First-principles data

| compound | symmetry | theory | remark | result |
|---|---|---|---|---|
| trigonal LiCdSBr | P3m1 | r2SCAN+rVV10 | - | 4d-projected electron count per Cd site in the occupied bands 10; occupied Cd 4d band centre relative to the VBM -7.40 eV; 3p-projected electron count per S site in the occupied bands 5.3; occupied S 3p band centre relative to the VBM -1.57 eV; 4p-projected electron count per Br site in the occupied bands 5.7; occupied Br 4p band centre relative to the VBM -2.52 eV |
| MnGa6 | P21/m | r2SCAN | - | ⟨V$_{Bader}$⟩(Mn) 13.0 Å³; ⟨V$_{Bader}$⟩(Ga) 18.3 Å³ |
| monoclinic FeCo$_{2}$ | C2/m | r2SCAN | metallic, and in good metals electrons carry most of the heat | B/G 1.77; v$_{l}$ 6.41 km s⁻¹; transverse speed of sound 3.64 km s⁻¹; average sound velocity 4.04 km s⁻¹; T$_{Debye}$ 537 K; glass limit of κ$_{lat}$ 1.5 W/(m K) |
| Hf3N | P6322 | r2SCAN | - | ⟨V$_{Bader}$⟩(Hf) 19.3 Å³; ⟨V$_{Bader}$⟩(N) 11.6 Å³ |
| rhombohedral Ti$_{3}$Nb$_{3}$Ge$_{2}$ | R32 | r2SCAN | - | Ti 3d partial density of states at the Fermi level per eV per Ti atom 1.32; Nb 4d partial density of states at the Fermi level per eV per Nb atom 1.32; Ge 4s partial density of states at the Fermi level per eV per Ge atom 0.026; Ge 4p partial density of states at the Fermi level per eV per Ge atom 0.28 |
| rhombohedral BaIr$_{3}$Si$_{7}$ | R$\bar{3}$c | r2SCAN | - | main component V$_{zz}$ of the EFG tensor at Ba 12.9 ×10²¹ V/m²; EFG asymmetry (Ba) 0.00; Ba quadrupolar coupling constant C$_{Q}$ (absolute value) 73.4 MHz; highest pure quadrupole resonance frequency of barium 36.7 MHz |
| CaMgNi | P-62m | r2SCAN | - | imaginary part of the interband dielectric function at 3 eV 6.8; imaginary part of the interband dielectric function at 5 eV 2.2 |
| orthorhombic Na$_{3}$Sr$_{7}$Pt$_{2}$ | Cmmm | r2SCAN | - | intraband plasma frequency 2.76 eV; square root of the mean-square Fermi velocity 5.17 ×10⁵ m/s; ρ$_{0λ}$ product 34.3 ×10⁻¹⁶ Ω m²; smallest intraband plasma frequency 2.33 eV; maximum plasma frequency 3.07 eV; figure of merit ρλ along the optimal transport axis 27.3 ×10⁻¹⁶ Ω m² |